Computed values

- monoclinic Li2SnO3, wavelength: 193, thickness: 2000, diameter: 50, bias: 3, gap: HSE06, bands: semilocal, hole mobility: 1, permittivity: 7.5, shift: 1: AMSET (on r²SCAN's bands) (remark: with an input set by hand) μ_n (photodiode) 59.4 cm²/Vs
- PtGeS in No. 29: AMSET (on r²SCAN's bands) μ_n (photodiode) 467.8 cm²/Vs, hole mobility in the photodiode 171.2 cm²/Vs
- zircon-type ScAsO4: AMSET (on r²SCAN's bands) μ_n (photodiode) 60.7 cm²/Vs, hole mobility in the photodiode 6.4 cm²/Vs
- TlNbCl6 in No. 15: AMSET (on r²SCAN's bands) μ_n (photodiode) 1.4 cm²/Vs, hole mobility in the photodiode 0.2 cm²/Vs